At the DD-RSH-CAM level, the point defect Pd_Ba in rhombohedral BaTiO3 (R3m, rhombohedral) shows a distance from the Pd atom to its nearest neighbour, O (charge +2) of 1.85 Å, a displacement of the Pd atom from the lattice site (charge +2) of 1.07 Å, a distance from the Pd atom to its nearest neighbour, O (charge +1) of 1.91 Å, a displacement of the Pd atom from the lattice site (charge +1) of 1.35 Å, a distance from the Pd atom to its nearest neighbour, O (charge 0) of 2.02 Å and a displacement of the Pd atom from the lattice site (charge 0) of 1.50 Å. At the r2SCAN meta-GGA level, the point defect Pd_i in hexagonal La2O3 (P-3m1, trigonal) shows a distance from the Pd atom to its nearest neighbour, O (charge -2) of 2.63 Å. At the DD-RSH-CAM level, the point defect Pd_Hf in tetragonal HfSiO4 (I4_1/amd, tetragonal) (remark: this charge state isn't settled) shows a distance from the Pd atom to its nearest neighbour, O (charge +2) of 1.88 Å, a displacement of the Pd atom from the lattice site (charge +2) of 0.47 Å, a distance from the Pd atom to its nearest neighbour, O (charge 0) of 1.91 Å, a displacement of the Pd atom from the lattice site (charge 0) of 0.48 Å, a distance from the Pd atom to its nearest neighbour, O (charge -1) of 2.00 Å and a displacement of the Pd atom from the lattice site (charge -1) of 0.38 Å.